Calculated properties

1. second transition state in the aqueous cleavage of the Si-O bond of SiF3-OAl(OH)3⁻ (a cluster model of a silicate of Al) by acid hydrolysis with H3O⁺, 3 further explicit waters, etchant at 1 mol/L, associative path; at this point: H transfer: B3LYP-D4/C-PCM r(Si–O_leaving) 1.688 Å, unsigned wavenumber of the imaginary mode 553 cm-1
2. the aqueous oxidation of the Ge-Ge bond of Ge(OGeH3)3-GeH3 (a cluster model of germanium under its native oxide) by H2O2, 3 further explicit waters, etchant at 1 mol/L, multistep oxidation: r2SCAN-D4/SMD//B3LYP-D4 (remark: this method missed its lab check; the change with temperature is unreliable; ωB97M-V's barriers for Ge and SiGe are far above those from measured etch rates) base-10 logarithm of the per-bond Eyring rate in s⁻¹ at 80 °C and an etchant concentration of 1 mol L⁻¹ 0.2
3. reaction Al(N(CH3)2)3* + ZrCpCl3* → Al(N(CH3)2)3Cl* + ZrCpCl2* on Al-terminated D023-ZrAl3(110): harmonic transition-state theory on r2SCAN+rVV10//rev-vdW-DF2 (remark: the same calculation in rev-vdW-DF2 missed its lab check on barriers) log10 of the forward rate coefficient in s⁻¹ per surface site at 200 °C, for unit coverages of the reactants -0.6, log10 of the forward rate coefficient in s⁻¹ per surface site at 300 °C, for unit coverages of the reactants 1.6, log10 of the forward rate coefficient in s⁻¹ per surface site at 400 °C, for unit coverages of the reactants 3.2, base-10 logarithm of the per-site reverse rate constant in s⁻¹ at 300 °C and unit coverages 1.9
4. ordered Hf0.5Zr0.5O2 (No. 7), H–Y defect pair (H(i)–Y(Zr)), polar orthorhombic phase, Hf and Zr in alternate (001) planes, charge +1, spin 1/2, about C1 symmetry, nucleus: Y with 8 O at 2.14 to 3.02 Å and 1 H at 2.74 Å, part of the defect, 2.4 Å from the atom with the most spin: HSE06 hybrid DFT (remark: a lower, rearranged state exists; the isotropic part lacks core polarization) isotropic hyperfine constant a of yttrium-89 1.06 MHz, axial component b of the ⁸⁹Y hyperfine tensor (where A∥ = a + 2b) -0.56 MHz
5. SiI3N(C(CH3)(NCH3))(CH3)* → SiI2N(C(CH3)(NCH3))(CH3)* + I* on the Co/Si-terminated CoSi2(110) surface: rev-vdW-DF2 (remark: not checked against measurements; a lower, chelated state may have been missed) ΔE_rxn (species adsorbed separately) -2.24 eV
6. SiO2/GaN(1-100) stack, Ga atom (bonded to 3 N at 1.85 to 1.88 Å; 2.4 Å from the defect's centre; 4.6 Å into the GaN from the interface) (the lower in binding energy of 2 such) at an N vacancy (charge +3; 3.4 Å into the GaN from the interface) in a stack: HSE06 hybrid DFT (remark: one small model of the interface) IAO partial charge on Ga in the ground state 0.89 e
7. amorphous multicomponent oxide with In, Ga and Zn cations in a mole ratio of 1:3:6, Zn atom (bonded to 3 O and 1 H; to 3 O without the defect; 1.79 Å from the defect) at an O vacancy with one H 2.9 Å away (charge -1; as H on metal; the missing O was bonded to 1 Ga and 3 Zn; the metals nearest to the vacant site are Zn at 1.7 Å, Ga at 1.7 Å, Zn at 1.7 Å, Zn at 2.6 Å and Zn at 2.9 Å): HSE06 on r2SCAN geometries (remark: such values missed their lab check; a learned potential made the glass; metals trap two of the electrons, and in HSE06 such forms are almost never as stable as charge +1) ⁶⁷Zn NQCC (C_Q) -32.9 MHz
8. Ni3Sn4 (C2/m), Ni3Sn4-type structure, axes b < c < a, β = 105°, in tension along [100], other stresses relaxed: r2SCAN meta-GGA (remark: this method missed its lab check) tensile σ_ideal (first true-stress peak) 12.4 GPa, ratio of theoretical strength to Young's modulus (σth/E) 0.082
9. restructured surface of fluorine-containing amorphous SiO2 following uptake of 4.1 HF per nm², periodic surface cell, 1.45 nm² in area: r2SCAN+rVV10 (remark: a rebuilt layer, which a real surface needn't reach; one patch of a glass that a learned potential made) ⟨q_Bader⟩ before modification, lifted surface O bonded to 1 added H -1.68 e, average Bader charge after modification on lifted surface O bonded to 1 added H -1.49 e, initial mean length of the O–Si back bonds that survive modification, for surface O that ends up lifted and bonded to 1 added H 1.602 Å, average length of the intact O–Si back bonds after surface modification (lifted surface O bonded to 1 added H) 1.613 Å
10. GaN (P63mc) with Bi on 6.25% of the N sites (2.7×10²¹ cm⁻³), periodic array of neutral dopants, at the undoped r2SCAN lattice, no spin-orbit coupling: HSE06 on r2SCAN geometries (remark: not checked against measurements) conduction electron group velocity as a fraction of the undoped band's at the filling level for one electron per dopant atom, corrected for folding by the dopant superlattice 0.95, spectral weight of the unfolded conduction band at the hypothetical EF for n = N_dopant 52 %, Bi character of the conduction band at the Fermi level corresponding to one electron per dopant 0.5 %, fraction of the conduction band on the replaced host atom prior to doping, at the filling level for one electron per dopant 4.1 %
11. cubic SrTiO3 (Pm-3m) with Zr on 6.25% of the Ti sites (1.0×10²¹ cm⁻³), periodic array of neutral dopants, at the undoped r2SCAN lattice, site symmetry m-3m: r2SCAN meta-GGA (remark: not checked against measurements; forms that distort the whole host were lower) average first-shell distance around zirconium 2.036 Å, off-site displacement of the zirconium atom 0.00 Å, average first-shell distance around the replaced atom in the undoped lattice 1.953 Å
12. cleavage of the SiF2-Si backbond by NH2O⁻ in water on an edge of the H-capped Si10 cage model of Si(100), microsolvated by 3 extra waters, 1 mol/L etchant, associative route: ωB97M-V/SMD//B3LYP-D4 (remark: this method missed its lab check) electronic energy of TS5 relative to separated reactants, H transfer -111.0 kJ mol⁻¹, electronic energy of the post-reaction complex with respect to the separated reactants -220.9 kJ mol⁻¹